formula & case & functional & remark & result \\
\hline
bare Mo(110) & band of the bend of CH bonded to two C and Mo (the lower in wavenumber of 2 such; one mode per cell) at the reacting site before the step C5H5* → C5H4* + H* (earlier: Cp is adsorbed alone), 1.1 nm² cell & r2SCAN+rVV10 & not checked against measurements & infrared band strength per cell for out-of-plane polarisation 6.4 km/mol \\
low-cristobalite SiO$_{2}$(101) (single-silanol coverage: 4.9 nm⁻²) & band of the O-H stretch of OH bonded to Si (one mode per cell) at the reacting site after the step O-SiMe3* + BCl3 → O-BCl2* + SiMe3Cl (earlier: SiMe3(NMe2) binds at O-H and loses NMe2 as HNMe2), A$_{cell}$ = 1.6 nm² & PBEsol & not checked against measurements; the product may have lower forms; rough, from few k-points & infrared band strength per cell, summed over the two in-plane axes 160 km/mol \\
hydroxylated m-HfO$_{2}$($\bar{1}$11) (2.3 terminal OH and 2.3 μ-OH per nm²) & band of the symmetric Si-Cl stretch of Cl bonded to Si (mixed with the Hf-O stretch of O bonded to three Hf and Si; skeletal bend at Si bonded to two Cl, two O and Si; the lower in wavenumber of 2 such; one mode per cell) at the reacting site after the step O-H* + Si2Cl6 → O-Si(SiCl3)Cl2* + HCl (SiCl3 = trichlorosilyl), A$_{cell}$ = 1.3 nm² & rev-vdW-DF2 & not checked against measurements; the product may have lower forms & infrared band strength per cell for out-of-plane polarisation 13 km/mol \\
a-InGaZnO$_{4}$ with 6.9 surface OH sites per nm² & band of the Al-O stretch of OH bonded to Al (mixed with the skeletal bend at Ga bonded to five O; the lower in wavenumber of 2 such; one mode per cell) at the reacting site after the step O-AlMe(OiPr)* + H2O → O-Al(OH)(OiPr)* + CH4 (earlier: AlMe2(OiPr) monomer binds at O-H and loses Me as CH4), A$_{cell}$ = 1.2 nm² & rev-vdW-DF2 & not checked against measurements; one small patch, and a learned potential made the glass; the product may have lower forms & infrared band strength per cell for out-of-plane polarisation 3.5 km/mol \\